First-principles data

Q: What does HSE06 hybrid DFT give for interstitial N near the interface of SiO2 on Si3N4 (1.7 Å into the amorphous SiO2 from interface 1, bonded to 3 Si at charge +1, bonded to 2 Si at charge -3) (remark: one site in one model; includes a wider rearrangement of the stack; the defect moves or rebonds away from this site; not converged with the cell's size; its depth differs with its charge; this method missed its lab check)?
A: The effective correlation energy U_eff at charge state 0 is 1.13 eV, the effective correlation energy U_eff at charge state -1 is 0.85 eV and the effective correlation energy U_eff at charge state -2 is -0.09 eV.

Task: estimate the HSE06 hybrid DFT result for interstitial Ta in alpha-Al2O3 [R-3c] (charge +2, spin 1/2, about Ci symmetry, nucleus: Al with 6 O at 1.80 to 2.00 Å, 2.91 Å from the atom with the most spin, mean of 2 alike) (remark: this charge is never the stable one; the isotropic part lacks core polarization).
Answer: a_iso(²⁷Al) 12.2 MHz and b(²⁷Al) = (A∥ − A_iso)/2 0.68 MHz

Task: estimate the r2SCAN+rVV10//rev-vdW-DF2 result for PH2(ads) → PH(ads) + H(ads) on RuAl(110) with mixed Al/Ru termination (remark: the same calculation in rev-vdW-DF2 missed its lab check; the saddle is mainly another motion than the bond's breaking; the slab's lower magnetic state isn't used).
Answer: activation energy (Ea) relative to the adsorbed reactant state 0.44 eV

Q: What does rev-vdW-DF2 give for cyclo-C(CHO)CHCHCHCH adsorbed on Ir(100) (remark: this method missed its lab check)?
A: The formation energy E_f with respect to gaseous H2O, CH4 and H2 is 4.63 eV.

Q: What does r2SCAN + harmonic transition-state theory give for P interstitial migration in Ni3Al [Pm-3m] (P kicks out Ni and occupies its site during migration, P_P2 = 1 bar, extrapolated from infinite dilution, ignoring compound phases) (remark: not checked against measurements; run without spin, though r2SCAN would give the crystal moments)?
A: The log10 P (permeability in atoms/m/s, T = 400 °C) is 8.4 and the log10 P (permeability in atoms/m/s, T = 800 °C) is 11.9.

Q: What does PBEsol on r2SCAN geometries give for amorphous Pd80Si20 with one Pd atom replaced by V (site-averaged) (remark: not checked against measurements; a learned potential made the glass; some hops differ from the host atom's; sites were chosen for an easy hop of the host's atom)?
A: The vacancy binding energy, Eb, with a neighbouring Pd vacancy (positive if attractive) is -0.15 eV.

Task: estimate the r2SCAN+rVV10 result for a 4-atom W cluster on α-cristobalite SiO2(101) with 2.4 OSiMe3 and 2.4 OH per nm² (lowest heaped or upright form) (remark: may include a change of the surface itself; an atom lies within the surface).
Answer: d_min(W-W) in the cluster 2.28 angstrom, nearest-neighbor distance to a surface H atom 2.23 angstrom, Bader net charge on the supported cluster (positive = electron-deficient) 0.31 e, cluster net spin magnetic moment from Hirshfeld analysis 0.2 μ_B and E_adh (vs. isolated cluster at its as-adsorbed geometry, positive if bound) 2.37 eV

Task: estimate the r2SCAN+rVV10 result for the added Al atom (originally bonded to 5 F) carrying 2 NH2 (the surface has 2 F fewer) on α-AlF3(01-12) with one extra AlF3 formula unit (periodic surface cell, 1.92 nm² in area).
Answer: atomic charge of Al from Bader analysis 2.59 e, total Bader charge on the ligands -1.55 e, outward relaxation of the Al atom 0.08 angstrom, minimum bond length of the Al atom to the surface 1.90 angstrom and number of remaining Al–surface bonds 2

Task: estimate the r2SCAN+rVV10 result for the reaction SnBr* + 3 F* → Sn vacancy + SnF3Br(g) at a top Sn atom (originally bonded to 5 O and 1 F) on rutile SnO2(110) fluorinated to a coverage of 9.3 F atoms/nm² (periodic surface cell, 1.29 nm² in area) (remark: not checked against measurements; sensitive to the slab's thickness).
Answer: energy cost of releasing the etch product from the surface into the gas phase 5.71 eV

Q: What does r2SCAN meta-GGA give for an O atom (bonded to 2 Ga and 2 Zn; 2.21 Å from the defect) at an O vacancy with two H 3.4 and 5.8 Å away (charge +2; as one H on metal and a hydroxyl; the missing O was bonded to 2 Ga and 1 Zn; the metals nearest to the vacant site are Ga at 1.7 Å, Ga at 2.0 Å, Zn at 2.2 Å, Ga at 3.3 Å and Zn at 3.4 Å) in a-GaZnO (Ga:Zn = 2:1) (remark: not checked against measurements; a learned potential made the glass; includes a lasting rearrangement of the glass; without the cell's charged background, about 0.2 eV higher per unit of positive charge; with the core hole its sign may differ)?
A: The initial-state O 1s binding energy relative to the average for oxygen in the defect-free film is 1.03 eV and the initial-state ΔBE(O 1s) vs. the same atom without the defect is 0.70 eV.

Q: What does r2SCAN+rVV10 give for the etch step (*O)(*Si)(*SiF)SiF + F2(g) → (*O)(*SiF)SiF2 + *SiF (F2 breaking the Si-Si back bond; O inserted in one of its back bonds) on fluorine-passivated Si(100)-2×1 surface with one fluorine atom on each dimer atom (simulation box with 1.18 nm² in-plane area) (remark: its k-points omit Γ, so the gap may be too wide)?
A: The highest occupied level of the slab relative to the vacuum level before reaction is -6.86 eV, the energy of the lowest unoccupied state of the initial slab, referenced to vacuum is -5.20 eV, the top of the slab's occupied states relative to vacuum at the end of the step, with any evolved gas removed is -6.84 eV and the bottom of the slab's unoccupied states relative to vacuum at the end of the step, with any evolved gas removed is -5.23 eV.

Q: What does HISS give for substitutional C on the O site (CO) in ferroelectric orthorhombic HfO2 (4-fold Hf-coordinated O site, mean distance 2.18 Å, total magnetic moment 0 μB for q = +4 and 1 μB for q = +3, metastable configuration for q = +4) (remark: it has rearranged away from the named sites)?
A: The ΔQ (+4/+3) is 3.62 amu^½ Å and the maximum atomic displacement between charge states +4 and +3 is 0.22 angstrom.

Task: estimate the r2SCAN meta-GGA result for an O atom (neighbours Ga at 1.88 Å (which has 4 O), Ga at 1.92 Å (3 O), Ga at 2.04 Å (5 O); 3.17 Å from the defect) at an O vacancy holding one H (charge 0; as H on metal; the missing O was bonded to 1 Ga and 2 Zn; nearest metals Zn at 1.6 Å, Ga at 1.9 Å, Zn at 1.9 Å, Ga at 3.3 Å and Ga at 3.4 Å) in a-GaZnO (Ga:Zn = 1:1) (remark: not checked against measurements; a learned potential made the glass; this form is never the stable one in HSE06).
Answer: ¹⁷O a_iso -44.3 MHz, ¹⁷O hyperfine principal value (smallest in magnitude) -33.9 MHz, oxygen-17 principal hyperfine parameter A of intermediate magnitude -34.3 MHz and largest-magnitude principal value of the ¹⁷O hyperfine tensor -64.9 MHz

Q: What does rev-vdW-DF2//r2SCAN+rVV10 give for the etch step *Ti + *OH + HI(g) → *Ti-I + H2O(g) (HI turning OH into H2O) on anatase TiO2(001) with 4.7 terminal OH groups per nm², hydroxylated (periodic surface cell, 1.28 nm² in area) (remark: not checked against measurements; a barrierless path may exist; a higher saddle may lie on the way; the saddle covers only a later part of the step; the saddle may be that of another motion)?
A: The ETS − EIS is 0.26 eV and the ETS relative to the separated reactants is -0.20 eV.

Task: estimate the r2SCAN+rVV10 result for rock salt Zn0.67Mg0.33O with La on 8.33% of the cation sites and compensating vacancies on 4.17% of the cation sites (stress-free, one quasi-random Zn26Mg16La4O48 cell) (remark: the same calculation in HSE06 missed its lab check).
Answer: calculated band gap (counting any defect levels) 2.58 eV

Task: estimate the LC-ωPBE-D3(BJ)/SMD//B3LYP-D4 result for the water-phase oxidation of Ge-H in the germanium model cluster Ge(GeH3)3-H by H2O2 with HCl (concerted oxidation pathway, 3 extra explicit waters, 1 mol L⁻¹ pre-associated etchant) (remark: this method missed its lab check; ωB97M-V's barriers for Ge and SiGe are far above those from measured etch rates).
Answer: Δ‡G at 25 °C (greatest increase from the reactants or any preceding local minimum) 142.1 kJ mol⁻¹ and decadic logarithm of the Eyring–Polanyi rate per bond in s⁻¹ at 25 °C with the pre-formed etchant complex at 1 mol dm⁻³ -12.1